Calculated properties

We ran r2SCAN+U on CuPd2O5 [C2/c] and found that its mean atomic volume is 10.7 A^3/atom. We ran DFT-r2SCAN on monoclinic Sc6GeP2Te3 [C2/m] and found that its mean atomic volume is 22.4 A^3/atom. When tetragonal TaVFe2 [P4/mmm] is calculated with DFT-r2SCAN, the mean atomic volume is 13.5 A^3/atom. We ran DFT-r2SCAN on Ni3TiSe2S2 [Cmm2] and found that its mean atomic volume is 19.6 A^3/atom.